DFT results

When the AlNb$_{2}$ (11$\bar{2}$0) surface (No. 194) (4.6-Å-thick slab) is calculated with PBE (remark: doubtful: it includes the strain energy of another functional's geometry), the surface formation energy is 2.0 J/m2. We ran PBEsol on the (10-10) surface of NiAs-type SnCu (P63/mmc) (10.7 Å film) and found that its surface formation energy is 1.0 J/m2.